Computed values

a-GaZnO (Ga:Zn = 1:5), O atom (bonded to 1 Ga and 2 Zn; 3.54 Å from the defect) at interstitial H (charge -1; as a hydroxyl; nearest metals Zn at 2.5 Å, Zn at 2.5 Å, Zn at 2.6 Å, Zn at 2.6 Å and Zn at 2.9 Å) / DFT (r2SCAN) (remark: not checked against measurements; a learned potential made the glass; it may ionize in a larger cell; metals trap two of the electrons, and in HSE06 such forms are almost never as stable as charge +1; includes a lasting rearrangement of the glass; without the cell's charged background, about 0.2 eV higher per unit of positive charge; with the core hole its sign may differ) / O 1s binding energy shift without final-state effects, relative to the O average in the defect-free film -0.20 eV / defect-induced initial-state shift in the O 1s binding energy of the same atom -0.17 eV
amorphous In-Ga-Zn-O (In:Ga:Zn = 2:1:1), In atom (bonded to 5 O; 3.11 Å from the defect) at an O vacancy holding one H (charge +1; as H on metal; the missing O was bonded to 3 In; nearest metals In at 1.9 Å, In at 2.1 Å, In at 2.3 Å, In at 3.1 Å and Ga at 3.3 Å) / HSE06 on r²SCAN geometries (remark: such values missed their lab check, which had only other elements; a learned potential made the glass) / ¹¹⁵In quadrupolar coupling constant C_Q -123 MHz
beta-Ga2O3, zinc-magnesium pair (Zn_{Ga}–Mg_{Ga}), energetically preferred configuration in each charge state / DFT (r2SCAN) (remark: the spin is unsure; the supercell may bias an open shell's anisotropy; not checked against measurements) / lowest eigenvalue of the elastic dipole tensor in charge state 0 (positive for lattice expansion) 2.5 eV / middle principal value of the elastic dipole tensor Pij at q = 0 (positive = expands the crystal) 8.1 eV / largest principal value of the elastic dipole tensor in charge state 0 (positive for lattice expansion) 11.0 eV
β-SiC, silicon-site silver (Ag_{Si}), N↑ − N↓ equivalent to 2 μB at q = +1 and 3 μB at q = 0 / DFT (r2SCAN) / ΔQ in the one-dimensional configuration coordinate diagram (+1/0) 0.46 amu^½ Å / maximum ionic displacement between the +1 and 0 charge states 0.03 Å
amorphous InGaZnO4 of low density (5.24 g/cm³), Ga atom (neighbours O at 1.81, 1.81, 1.86 and 1.88 Å; nearest metal Zn at 2.79 Å; 2.4 Å from the defect) at interstitial H (charge +1; as a hydroxyl; nearest metals Ga at 2.4 Å, In at 2.6 Å, Zn at 2.7 Å, Ga at 2.9 Å and Zn at 3.4 Å) / LAK ΔSCF on r²SCAN geometries (remark: not checked against measurements; a learned potential made the glass; without the cell's charged background, about 0.2 eV higher per unit of positive charge) / Ga 2p chemical shift in binding energy, referenced to the average of all Ga sites in the defect-free film 0.50 eV
CoSi2 [Fm-3m], random distribution of Co on the Si sublattice, defect concentration 4% on the Si sublattice, 2.9 per 100 sites overall, FM starting configuration / DFT (PBEsol) / typical dNN(Co–Co) 3.73 Å / typical dNN(Co→Si) 2.29 Å / typical dNN(Si–Si) 2.64 Å
Pd2Al3 [P-3m1], free-standing (10-10) slab, 3 nm thick,, 25-layer slab, Al-terminated on both sides / PBEsol + non-self-consistent spin-orbit coupling on rescaled r²SCAN geometries / electronic density of states at the Fermi energy, N(EF) 0.244 states/(eV atom)
a-InGaO (In:Ga = 2:1), O atom (bonded to 3 In and 1 Ga at 1.89 to 2.40 Å), quenched, defect-free, sample ID 8 / HSE06 on r²SCAN geometries (remark: such values missed their lab check; a learned potential made the glass) / C_Q (e²qQ/h) of ¹⁷O 1.69 MHz
gaseous Cu(nacnac)(N2), name: (N,N'-dimethyl-2,4-pentanediiminato)(dinitrogen)copper / r²SCAN-D4//ωB97X-D3(BJ) (remark: not checked against measurements) / vertical ionization energy 6.64 eV / AIE 6.62 eV
Si4O5N2 layer on the (001) surface of silicon, Si dangling bond (backed by three Si, a centre of the Pb family) with N in place of the Si (charge 0; 0.8 Å into the Si from the interface; nearest its centre are N at 0.0 Å, Si at 1.8 Å and Si at 1.8 Å) in a stack / PBEsol on HSE06 geometries (remark: atoms' shifts narrowly missed their lab check; one small model of the interface) / defect-induced Si 2p core-level binding-energy shift without final-state effects, for an individual atom 3.9 Å from the defect centre 0.00 eV
shorted metal-ferroelectric-metal structure of Pca2_1 Hf0.5Zr0.5O2(001) with V-terminated VN(111) as top and bottom electrodes, 8 cation planes thick, ordered alloy, rock-salt VN strained to fit the film, abrupt single-domain model, polarization counted from cubic fluorite, polarized from bottom to top, with one O moved from the film's outermost layer into the electrode at the bottom interface, one per 79 Å², neutral cell, planes counted from the interface that the polarization points away from / r²SCAN+rVV10 (remark: not checked against measurements; an electrode reconstructed; the defect may be spread over several sites) / local cation–anion polar displacement normal to the interface at cation plane 2 0.29 Å / local cation–anion polar displacement normal to the interface at cation plane 3 0.30 Å / local cation–anion polar displacement normal to the interface at cation plane 4 0.30 Å / local cation–anion polar displacement normal to the interface at cation plane 5 0.30 Å / local cation–anion polar displacement normal to the interface at cation plane 6 0.31 Å / local cation–anion polar displacement normal to the interface at cation plane 7 0.31 Å
reaction Ru(hfac)2(CO)2(g) + 7/2 O2(g) → Ru(s) + 5 CF2O(g) + CO2(g) + 6 CO(g) + 2 HF(g), hfac: hexafluoroacetylacetonate / rev-vdW-DF2 (remark: this method missed its lab check, putting depositions too far uphill) / ΔE_elec of reaction -7.77 eV / free energy of reaction, ΔGr, at 200 °C and a partial pressure of 1 bar for each gas -15.90 eV / free energy of reaction, ΔGr, at 300 °C and a partial pressure of 1 bar for each gas -17.46 eV / free energy of reaction, ΔGr, at 400 °C and a partial pressure of 1 bar for each gas -19.01 eV
the reaction Rh(EtCp)(CO)2* → Rh(CO)2* + (EtCp)* on Rh(111) precovered with 7.6 CO per nm², 1.57 nm² cell / harmonic transition-state theory on rev-vdW-DF2 (remark: this method missed its lab check on clean surfaces' barriers; only an estimate, as no saddle converged; may be too fast, as any rise to the separated fragments isn't counted) / log10(kf/s⁻¹) at 200 °C -15.9 / log10(kf/s⁻¹) at 300 °C -10.5 / log10(kf/s⁻¹) at 400 °C -6.7
wurtzite ZnO [P6_3mc], nitrogen-gallium pair (N_{O}–Ga_{Zn}), energetically preferred configuration in each charge state / DFT (r2SCAN) (remark: not checked against measurements) / lowest eigenvalue of the elastic dipole tensor in charge state 0 (positive for lattice expansion) -0.3 eV / middle principal value of the elastic dipole tensor Pij at q = 0 (positive = expands the crystal) -0.3 eV / largest principal value of the elastic dipole tensor in charge state 0 (positive for lattice expansion) -0.1 eV
[Ge(C9H6NO)(OH)4]⁻ dissolved in water, octahedral, singlet, ligand bound by 1 phenolic O and 1 ring N; ligand, in any protonation state: 8-hydroxyquinolinate / B3LYP-D4/C-PCM with no outer waters / Ge–phenolic O bond length 1.998 Å / r(Ge–N_ring) 2.141 Å / shortest germanium–hydroxide bond length 1.860 Å / maximum Ge–O bond length to a hydroxide ligand 1.893 Å
the gas-phase dissociative ionization e⁻ + Ti(NHtBu)(OMe)3 → Ti(OMe)3 + NHtBu⁺ (rearranged) + 2 e⁻ / r²SCAN-D4//ωB97X-D3(BJ) (remark: not checked against measurements) / 0 K thermochemical threshold energy 8.36 eV
F_O defect in a-In-Ga-Zn-O with a cation ratio of In:Ga:Zn = 2:1:2, O site with Zn–O = 2.01 Å and In–O = 2.08, 2.19, 2.24 Å before defect formation / HISS (remark: a learned potential made the glass; not checked against measurements; one site in one model) / Fermi level, counted upwards from the conduction band minimum, at which the ion takes two electrons and parts into a neutral O vacancy and a distant ion (charge +1) 0.28 eV
(Sr, Hf)-codoped w-GaN with Sr on 8.33% and Hf on 8.33% of cation sites, unstressed, disorder represented by a single Ga40Sr4Hf4N48 quasirandom cell / r²SCAN+rVV10 (remark: the same calculation in HSE06 missed its lab check) / calculated band gap (counting any defect levels) 1.75 eV
hydroxylated monoclinic HfO2(-111) with terminal and bridging OH densities of 2.3 and 2.3 nm⁻² respectively, band of the antisymmetric Ti-Cl stretch of Cl bonded to Hf and Ti (mixed with the antisymmetric Hf-O stretch of OH bonded to two Hf; one mode per cell) at the reacting site after the step O-H* + TiCl4 → O-TiCl3* + HCl, cell covering 1.3 square nanometres / rev-vdW-DF2 (remark: such values missed their lab check in r2SCAN+rVV10; the product may have lower forms; less sure, as it couples to atoms that were held) / harmonic frequency 394 1/cm
α-cristobalite SiO2(101) with a single-silanol density of 4.9 nm⁻², band of the bend of OH bonded to Si (mixed with the Si-O stretch of OH bonded to Si; motion of the slab's own bonds; 5 modes per cell) at the reacting site after the step O-SiMe3* + Si2Cl6 → O-Si(SiCl3)Cl2* + SiMe3Cl (earlier: SiMe3(NMe2) binds at O-H and loses NMe2 as HNMe2; SiCl3 = trichlorosilyl), cell covering 1.6 square nanometres / DFT (PBEsol) (remark: not checked against measurements; the product may have lower forms) / IIR per cell (E ⊥ surface) 290 km/mol
Mo [Im-3m], substitutional-interstitial Cu-C pair (Cu on the Mo site), separated by 2.10 Å, 4 host atoms adjacent to both, 5 Mo around C, 108-site supercell / PBEsol on rescaled r²SCAN geometries (remark: not checked against measurements; the interaction reaches far, so further shells and periodic images may matter) / pair binding energy (positive when binding is favorable) -0.137 eV
OSG (SiCOH) with one methyl group per Si atom (modeled as Si22C22O33H66), reaction Si-O + H2S → Si-SH + H-O of one molecule with one Si-O bond, for one 1.64 Å Si–O bond selected for low transition-state energy, attacked Si coordinated by 3 O and 1 C, leaving O by 2 Si, Si–O–Si angle 127° / transition-state theory on r²SCAN+rVV10 (remark: not checked against measurements; the glass is a bond-switching model; may be several orders of magnitude too high; rough, as the saddle's unstable mode wasn't resolved; no tunnelling or back reaction) / log₁₀ k (k in s⁻¹, from the reactant complex, 25 °C) -19.6 / log₁₀ of the pseudo-first-order rate constant per bond in s⁻¹, in equilibrium with gas at 1 bar and 25 °C -19.9
CaTiO3 (perovskite, 8 f.u. cell, 4 Bi in place of Ca, 4 Sc in place of Ti), one SQS supercell, lattice and ions fully relaxed / r²SCAN+rVV10 (remark: not checked against measurements; the perovskite cell's tilts and polarity may come from its cation order) / formation energy relative to 0.5 perovskite CaTiO3 + 0.5 perovskite BiScO3 108.2 meV per formula unit
luzonite Ga3AlAs4 [P-43m], interstitial C, an ordered alloy, in the growth that favours it most, with chemical potentials relative to the elements of 0 eV for C / r²SCAN with HSE06 band edges (remark: a lower state may be missing; not checked against measurements) / E_f(q = +2, EF = E_VBM) 4.39 eV / E_f(q = +1, EF = E_VBM) 4.23 eV / E_f(q = 0, EF = E_VBM) 4.59 eV / E_f(q = -1, EF = E_VBM) 5.61 eV / E_f(q = -2, EF = E_VBM) 7.36 eV / midgap formation energy 4.59 eV
ferroelectric LiTaO3 [R3c], Ce on Ta's site / hybrid DFT (HSE06) / r_min(Ce–O), charge state q = +3 2.08 Å / Δr(Ce) from the lattice site, q = +3 0.20 Å / r_min(Ce–O), charge state q = +1 2.07 Å / Δr(Ce) from the lattice site, q = +1 0.16 Å / r_min(Ce–O), charge state q = -1 2.12 Å / Δr(Ce) from the lattice site, q = -1 0.04 Å
Hf0.5Zr0.5O2 in the antipolar Pbca structure, dual-substituted on the cation sublattice with 6.25% Ca and 12.5% Ta, unstressed, disorder represented by a single Hf13Zr13Ta4Ca2O64 quasirandom cell / DFT (PBEsol) (remark: not checked against measurements) / relative energy (polar Pca2_1 phase = 0) -12.2 meV per formula unit
amorphous In-Ga-Zn-O (In:Ga:Zn = 5:1:6), Ga atom (bonded to 5 O; to 4 O without the defect; 3.31 Å from the defect) at an O vacancy (charge +2; the missing O was bonded to 2 In and 2 Zn; nearest metals Zn at 2.2 Å, In at 2.2 Å, Zn at 2.6 Å, In at 2.6 Å and Ga at 3.3 Å) / DFT (r2SCAN) (remark: such values missed their lab check; a learned potential made the glass) / ⁷¹Ga NMR quadrupolar coupling parameter C_Q -12.9 MHz / quadrupolar asymmetry 0.13
wurtzite GaN, vacancy-calcium pair (V_{N}–Ca_{Ga}), charge +1, spin 1/2, about Cs symmetry, nucleus: Ga with 3 N at 1.88 to 1.89 Å, 3.61 Å from the atom with the most spin / hybrid DFT (HSE06) (remark: rough, as it's sensitive to the k-mesh; the isotropic part lacks core polarization) / Fermi contact term for ⁶⁹Ga -14.4 MHz / ⁶⁹Ga anisotropic hyperfine parameter b (A∥ = a + 2b) 21.3 MHz
Zr [P6_3/mmc], migration of the manganese interstitial / DFT (r2SCAN) (remark: this method missed its lab check) / maximum saddle-point energy along the path, referenced to the guest atom on a substitutional site 1.80 eV
monoclinic HfO2(010) between TiN(001) electrodes with 7.5 more O per nm², Ti atom (bonded to 5 N at 2.06 to 2.14 Å and 1 O at 2.10 Å; bonded to the added O; 2.3 Å into the electrode from the electrode's outer plane) at interstitial O (0.3 Å into the electrode from the electrode's outer plane) in a stack / PBEsol ΔSCF on r²SCAN geometries (remark: atoms' shifts narrowly missed their lab check; one small model of the interface; includes a wider rearrangement of the stack; atoms move off their sites) / Fermi-level-referenced Ti 2p3/2 binding energy (calibrated with one measured line) 455.85 eV / ΔEB(Ti 2p) relative to the electrode-interior average without the defect 0.28 eV / Ti 2p ΔBE (initial-state part, ref. mean BE inside the electrode without the defect) 0.28 eV / Ti 2p BE shift due to core-hole screening, relative to the mean line inside the electrode with the defect absent 0.00 eV
the reaction CoCp(CO)2* → Co(cyclo[CCHCHCHCH])(CO)2* + H* on Co/Si-terminated CoSi(100) precovered with 1.9 (Cp) per nm², 1.56 nm² cell / harmonic transition-state theory on rev-vdW-DF2 (remark: this method missed its lab check on clean surfaces' barriers; may be too fast, as any rise to the separated fragments isn't counted) / log₁₀ of the reaction probability per gas-surface collision at 300 °C, without blocking by the layer 0.0
a-GaZnO (Ga:Zn = 2:1), Ga atom (bonded to 5 O; 3.46 Å from the defect) at an O vacancy holding two H (charge 0; as two H on metals; the missing O was bonded to 2 Ga and 2 Zn; nearest metals Zn at 1.7 Å, Ga at 2.0 Å, Ga at 2.2 Å, Zn at 2.4 Å and Zn at 3.5 Å) / HSE06 on r²SCAN geometries (remark: such values missed their lab check; a learned potential made the glass) / ⁷¹Ga NMR quadrupolar coupling parameter C_Q -8.2 MHz